* [Pb(C3H2O4)(OH)(H2O)2]⁻ anion in water, distorted seesaw, singlet, ligand bound by 1 carboxyl O; ligand, in any protonation state: malonate: B3LYP-D4/C-PCM with no outer waters Pb–O(carboxyl) bond length 2.428 angstrom, Pb–OH distance 2.226 angstrom, minimum Pb–O(H2O) bond distance 2.636 angstrom, max. lead–water bond length r(Pb–Ow) 2.673 angstrom